DFT results

formula; space group; functional; remark; net spin moment [Bohr magnetons per atom]
Ti₄SnC₂S; P6̄m2; DFT (r2SCAN); -; 0.00
OsRhBeSi; I4/mmm; DFT (r2SCAN); -; 0.00
Th₃Pt₄Sb₄; I4̄2m; DFT (r2SCAN); -; 0.00
Co(OH)2; P-3m1; r²SCAN+rVV10; -; 0.00
Sr₃BrF₅; Cmcm; DFT (PBE); -; 0.00
GdMgPt2; P63/mmc; DFT (PBE); -; 0.00
NaOsF₆; Fm3̄m; DFT (r2SCAN); -; 0.00
K₂LaRu₂O₇; I4/mmm; DFT (r2SCAN); -; 0.00
HfTaVO₆; P312; DFT (PBE); -; 0.00
YRu2As2; I4/mmm; DFT (r2SCAN); -; 0.00
Cs₂RbBiF₆; Fm3̄m; DFT (PBE); -; 0.00
V₃O₅(OH); Cm; DFT (r2SCAN); -; 0.40
PBr4Cl; P-43m; r²SCAN+D4; -; 0.00
Ta2CoB2; Immm; DFT (PBE); -; 0.00
SrBiCrTcO₆; R3; r²SCAN+U; -; 0.00
CsTaCl₆; C2/c; r²SCAN+rVV10; -; 0.00
SrBrCl; P3m1; HSE06+D3; -; 0.00
CsFeCr2O8; C2/m; r²SCAN+U; -; 0.00
CrAcO₃; Pm3̄m; r²SCAN+U; -; 0.00
Na₂Ir₂SnC; Immm; DFT (r2SCAN); -; 0.00
InP₃; R3̄m; DFT (r2SCAN); -; 0.00
Ca3N2; P-3m1; DFT (r2SCAN); -; 0.00
CsVF₃; R3̄m; r²SCAN+U; -; 0.00
Rb₂KIrO₆; I4/m; DFT (r2SCAN); -; 0.00
InAsF6; R-3; DFT (r2SCAN); -; 0.00
MoTcN₁₀Cl₄; Cm; r²SCAN+rVV10; -; 0.01
CaPtSi₃; I4mm; DFT (r2SCAN); -; 0.00
Sr(N₃)₂; Fddd; r²SCAN+rVV10; -; 0.00
Cs₂VO₃; Cmcm; r²SCAN+U+rVV10; the magnetic order is undecided; 0.17
Na₄HgP₂; R3̄m; DFT (PBE); -; 0.00
KScS₂; R3̄m; hybrid DFT (HSE06); -; 0.00
ScNbFeB₂; Cmmm; DFT (r2SCAN); -; 0.00